First-principles data

Task: estimate the TM result for HP-LaPdSn (remark: doubtful: it includes the strain energy of another functional's geometry).
Answer: formation energy per atom -0.99 eV atom⁻¹